DFT results

Task: estimate the PET-OMat-S (machine-learned potential) result for calcium bismuth oxide (CaBi2O6) in #162.
Answer: frequency of the lowest Γ-point optical mode (negative values denote imaginary frequencies) 76.26 cm-1, κl,avg (300 K) 4.888 W m⁻¹ K⁻¹, phonon thermal conductivity perpendicular to the c-axis at 300 K 5.959 W m⁻¹ K⁻¹, lattice thermal conductivity parallel to c (300 K) 2.747 W m⁻¹ K⁻¹ and isotropic average of the lattice thermal conductivity tensor at 300 K in the absence of isotopic disorder 4.906 W m⁻¹ K⁻¹

Task: estimate the SevenNet-l3i5 (machine-learned potential) result for I1 Li6 O5 Sb1 in #216.
Answer: frequency of the lowest Γ-point optical mode (negative values denote imaginary frequencies) 84.87 cm-1

Q: What does GGA-PBEsol give for barium nitride (Ba2N) in #129?
A: The frequency of the lowest Γ-point optical mode (negative values denote imaginary frequencies) is 22.79 cm-1.

Task: estimate the PBEsol+DMFT result for MoPd4 in R-3m.
Answer: largest long-lived d-shell local moment in the paramagnetic state 0.163 Bohr magnetons, maximum short-time (τ = 0) d-shell moment 1.801 Bohr magnetons and quasiparticle mass enhancement 1/Z 1.145

Q: What does HSEsol give for lanthanum titanium arsenide (LaTiAs) in #129 (remark: without LO-TO splitting)?
A: The highest Γ-point phonon frequency is 304 cm-1.

Q: What does GGA-PBEsol give for MoPt2Au in P4/mmm?
A: The bulk elastic modulus is 247 GPa.

Q: What does GGA-PBEsol give for titanium hafnium nitride (Ti2HfN3) in #71 (remark: without LO-TO splitting)?
A: The highest Γ-point phonon frequency is 590 cm-1.

Q: What does PET-OMat-S (machine-learned potential) give for CoPd3Ni8 intermetallic in #12?
A: The G_VRH is 78.90 GPa, the E_VRH is 206.9 GPa, the frequency of the highest optical mode at Γ in the computed cell is 283.4 cm-1, the CoNi2–PdNi2 mixing energy (I4/mmm endmembers as reference) is 22.29 meV atom⁻¹, the ν (Hill average) is 0.311 and the longitudinal wave velocity of the polycrystalline aggregate is 5.431 km s⁻¹.